amorphous SiO₂ with 4.1×10¹⁴ OH/cm², reaction O-H* + HfCp(OMe)3 → O-Hf(C5H5)(OMe)2* + MeOH (HfCp(OMe)3 = (cyclopentadienyl)trimethoxohafnium) at a full inhibitor layer of bis(dimethylamino)dimethylsilane (bound by SiMe2(NMe2)2 + H* → SiC4H12N* + C2H7N; 2.1 per nm²), in-plane cell area 1.45 nm², pressure of the gas 10 Pa
functional: transition-state theory on optB88-vdW//r²SCAN+rVV10
remark: not checked against measurements; one patch of a glass that a learned potential made; the slab has a lower form; with estimated vibrations
Arrhenius activation energy at 250 °C, relative to the adsorbed state: 0.68 eV
log10 of the surface reaction rate constant relative to the adsorbed state, k in s⁻¹, T = 250 °C: 1.7
common logarithm of the rate coefficient for the reverse process (per second) at 250 °C: 7.2
log10 of the reactive sticking coefficient at 250 °C: -7.6